First-principles data

crystal; case; theory; remark; quadrupole coupling C_Q of ¹⁷O [MHz]
amorphous In-Ga-Zn oxide (In:Ga:Zn = 4:2:3); O atom (bonded to 3 Ga at 1.86 to 1.94 Å), defect-free, quenched sample 3; r²SCAN with semicore states; "such values missed their lab check; a learned potential made the glass"; 4.40